Calculations on the gas-phase ion-pair formation e⁻ + AlMeBr → AlMe⁺ + Br⁻ + e⁻ with ωB97M-V//ωB97X-D3(BJ) (remark: not checked against measurements) yield a 0 K thermochemical threshold energy of 7.26 eV.